With HSE06+D3(BJ), we obtain for Hf₂Te₃SCl₄ (Cm, #8) a median photon energy of the optical transitions of 4.670 eV.
With HSE12s, we obtain for the (1 0 0) face of MnGaGe (manganese gallium germanide) (I4/mmm, #139) (film 7.8 angstroms in thickness) a work function Φ of 4.19 eV.
With HSE06, we obtain for NbTi₂SiC₄ (P3m1, #156) a density of states within about 0.2 eV of the Fermi energy of 0.410 states/eV per atom.
Calculations on Mn₂Au₄Pd₃ intermetallic (C2/m, #12) with PET-OMat-S (machine-learned potential) (remark: not the ground state) yield a formation enthalpy of -0.21 eV per atom.
Calculations on NbReS₂Te₂ (Imm2, #44) with PBEsol yield an atomic volume of 22.2 Å³/atom.
Calculations on the (0 1 0) face of ScGa₂N₃ (scandium gallium nitride) (Cmc2₁, #36) (film 8.6 angstroms in thickness) with HSE06 yield an electron affinity χ of 3.00 eV.
With PBEsol, we obtain for the GeO₂ (0 0 1) surface (C2/m, #12) (film 19.6 angstroms in thickness) a surface energy σ of 0.61 J/m².
With PBEsol, we obtain for the (1 0 0) face of AgSn₅Sb₄ (silver tin antimonide) (I4/mmm, #139) (film 12.0 angstroms in thickness) a density of states within about 0.2 eV of the Fermi energy of 0.433 states/eV per atom.
Calculations on a neutral vacancy on the Na sublattice in post-perovskite NaZnF₃ (Cmcm, #63) (supercell of 30 atoms) with SCAN+rVV10 yield a maximum spin magnetic moment on a single atom of 0.068 μ_B.
With PBEsol, we obtain for Cu₄NiSi₂S₇ (P1, #1) an a of 5.199 Å, a b-axis lattice constant of 6.256 Å and a unit cell dimension c of 8.062 Å.
Calculations on the (1 1 0) face of BaCaAu₂ intermetallic (P4/mmm, #123) (film 10.6 angstroms in thickness) with MACE-MPA-0 (machine-learned potential) yield a surface energy σ of 0.39 J/m².
With HISS, we obtain for Y substituting for V in D022 VAl3 (I4/mmm) (1 in 9) a density of states within about 0.4 eV of the Fermi energy of 0.185 states/eV per atom.